[r²SCAN] Mg2ZnS3 (Cc), (010) surface: E_surf = 0.60 J m⁻²
[r2SCAN+rVV10] Ba2HfS4 (I4/mmm), (100) surface: E_surf = 0.67 J m⁻²
[r2SCAN+rVV10] Ta2N (P-31m, #162), (10-10) facet: E_surf = 3.37 J m⁻²
[r²SCAN] ThAl3 (P6_3/mmc, #194), (10-11) facet: E_surf = 1.32 J m⁻²
[r²SCAN] Ag3B5O9 (P2_12_12_1, #19), (010) facet: E_surf = 0.55 J m⁻²
[r²SCAN] LaY (R3m), (01-18) surface: E_surf = 0.87 J m⁻²
[r²SCAN] Ti2Mn3Ge (P6_3/mmc, #194), (10-13) facet: E_surf = 1.90 J m⁻²
[r2SCAN+rVV10] Nd3Au3Bi4 (I-43d), (111) surface (remark: may be polar): E_surf = 1.10 J m⁻²
[r2SCAN+rVV10] InSb15Br48 (Cm), (22-1) surface: E_surf = 0.17 J m⁻²
[r²SCAN] Mn5Si2 (P4_12_12, #92), (001) facet: E_surf = 1.75 J m⁻²
[r2SCAN+rVV10] A15 V3Ir, (211) facet: E_surf = 3.74 J m⁻²
[r²SCAN] Cu8Mg4Ge4Te15S (Cm), (101) surface (remark: may be polar): E_surf = 0.41 J m⁻²
[r²SCAN] CuCdAlS3 (Cm, #8), (010) facet: E_surf = 0.50 J m⁻²
[r²SCAN] Zr9O2N4 (P-3c1), (11-26) surface: E_surf = 2.11 J m⁻²
[r²SCAN] pyrite-type CdS2, (210) facet: E_surf = 0.46 J m⁻²
[r²SCAN] ordered Sc3.5In1.5N (I4/mmm, #139), (001) facet: E_surf = 0.68 J m⁻²
[r²SCAN] Li3GdP2 (P-3m1, #164), (0001) facet: E_surf = 0.64 J m⁻²
[r2SCAN+rVV10] PtICl (P-1, #2), (-111) facet: E_surf = 0.18 J m⁻²
[r²SCAN] Zn16Si16Sb31N (C2, #5), (11-1) facet: E_surf = 0.58 J m⁻²
[r²SCAN] MgPtSi (Pnma, #62), (100) facet: E_surf = 1.10 J m⁻²
[r²SCAN] LaYO3 (Ibca), (101) surface: E_surf = 1.05 J m⁻²
[r²SCAN] Y3Rh2In3 (P-62m, #189), (10-11) facet: E_surf = 1.19 J m⁻²
[r²SCAN] MnZrO3 (R3c, #161), (11-26) facet: E_surf = 1.46 J m⁻²
[r²SCAN] TiPtAl (P63/mmc), (0001) surface: E_surf = 1.58 J m⁻²